A Ga atom (neighbours O at 1.89, 1.89, 1.90, 1.93 and 1.95 Å; nearest metal Ga at 2.84 Å; 5.24 Å from the defect) at interstitial H (charge 0; as a hydroxyl; nearest metals Ga at 2.1 Å, Ga at 2.5 Å, Ga at 2.6 Å, Ga at 3.0 Å and Ga at 3.0 Å) in am-Ga2O3 was studied in HSE06 on r2SCAN geometries (remark: not checked against measurements; a learned potential made the glass; it may ionize in a larger cell; this method's Ga and In couplings were 30 to 70% too small in two measured radicals; the isotropic part lacks core polarization; this form is never the stable one in HSE06), where its isotropic ⁶⁹Ga hyperfine coupling equals 76.9 MHz, its principal ⁶⁹Ga hyperfine value (smallest in size) equals 75.7 MHz, its principal ⁶⁹Ga hyperfine value (middle in size) equals 75.7 MHz and its principal ⁶⁹Ga hyperfine value (largest in size) equals 79.3 MHz.
A Ga atom (neighbours O at 1.79, 1.85, 1.85 and 1.91 Å; nearest metal Ga at 3.13 Å; 4.39 Å from the defect) at an O vacancy (charge +1; the missing O was bonded to 1 In and 2 Ga; nearest metals Ga at 1.7 Å, In at 1.8 Å, Ga at 2.5 Å, Zn at 3.4 Å and In at 3.4 Å) in low-density a-InGaZnO4 (ρ = 5.53 g/cm³) was studied in HSE06 on r2SCAN geometries (remark: not checked against measurements; a learned potential made the glass; this method's Ga and In couplings were 30 to 70% too small in two measured radicals; the isotropic part lacks core polarization; this form is never the stable one in HSE06), where its isotropic ⁶⁹Ga hyperfine coupling equals 52.3 MHz, its principal ⁶⁹Ga hyperfine value (smallest in size) equals 49.4 MHz, its principal ⁶⁹Ga hyperfine value (middle in size) equals 49.8 MHz and its principal ⁶⁹Ga hyperfine value (largest in size) equals 57.8 MHz.
A Ga atom (neighbours O at 1.86, 1.91 and 2.07 Å; nearest metal Zn at 3.17 Å; 1.57 Å from the defect) with the most spin in its sphere at an O vacancy (charge +1; the missing O was bonded to 2 Ga and 1 Zn; nearest metals Ga at 1.6 Å, Zn at 2.6 Å, Ga at 2.7 Å, Ga at 3.1 Å and Zn at 3.2 Å) in amorphous Ga-Zn oxide (Ga:Zn = 1:1) was studied in LAK on r2SCAN geometries (remark: not checked against measurements; a learned potential made the glass; the isotropic part lacks core polarization; this form is never the stable one in HSE06), where its isotropic ⁶⁹Ga hyperfine coupling equals 4385 MHz, its principal ⁶⁹Ga hyperfine value (smallest in size) equals 4308 MHz, its principal ⁶⁹Ga hyperfine value (middle in size) equals 4309 MHz and its principal ⁶⁹Ga hyperfine value (largest in size) equals 4539 MHz.
A Ga atom (neighbours O at 1.82, 1.85, 1.93 and 2.12 Å; nearest metal Ga at 2.78 Å; 1.74 Å from the defect) with the most spin in its sphere at an O vacancy (charge +1; the missing O was bonded to 2 Ga and 1 Zn; nearest metals Ga at 1.6 Å, Ga at 1.7 Å, Zn at 2.2 Å, Ga at 2.9 Å and Ga at 3.2 Å) in amorphous oxide of Ga and Zn in the atomic ratio 5:1 was studied in LAK on r2SCAN geometries (remark: not checked against measurements; a learned potential made the glass; the isotropic part lacks core polarization; this form is never the stable one in HSE06), where its isotropic ⁶⁹Ga hyperfine coupling equals 1249 MHz, its principal ⁶⁹Ga hyperfine value (smallest in size) equals 1202 MHz, its principal ⁶⁹Ga hyperfine value (middle in size) equals 1206 MHz and its principal ⁶⁹Ga hyperfine value (largest in size) equals 1339 MHz.
Within LAK on r2SCAN geometries, a Ga atom (neighbours O at 1.86, 1.87, 1.94, 1.95 and 2.21 Å; nearest metal Ga at 2.73 Å; 2.01 Å from the defect) at an O vacancy holding one H (charge 0; as H on metal; the missing O was bonded to 2 Ga and 1 Zn; nearest metals Ga at 1.9 Å, Ga at 2.0 Å, Zn at 2.1 Å, Ga at 2.6 Å and Zn at 3.1 Å) in amorphous Ga-Zn oxide (Ga:Zn = 2:1) (remark: not checked against measurements; a learned potential made the glass; the isotropic part lacks core polarization; this form is never the stable one in HSE06) is found to have an isotropic ⁶⁹Ga hyperfine coupling of 92.0 MHz, a principal ⁶⁹Ga hyperfine value (smallest in size) of 88.0 MHz, a principal ⁶⁹Ga hyperfine value (middle in size) of 89.0 MHz and a principal ⁶⁹Ga hyperfine value (largest in size) of 99.0 MHz.